First-principles data

r²SCAN+rVV10 run on (102)-oriented Cd2 I1 P1 surface (space group #122) finished: specific surface energy = 0.49 J m⁻²
DFT-r2SCAN run on Mg4As2Te (space group Fd-3m), (110) surface finished: specific surface energy = 0.78 J m⁻²
DFT-r2SCAN run on calcium niobium oxide (CaNb2O6) (space group #147), (10-11)-oriented surface finished: specific surface energy = 0.76 J m⁻²
DFT-r2SCAN run on vanadium nitride (V3N) (space group #36), (041)-oriented surface finished: specific surface energy = 2.55 J m⁻²